compound	space group	system	theory	computed E_gap [eV]
Sc4In2O	I4/mmm	(001) surface, 22.6 Å film	HSE	0.0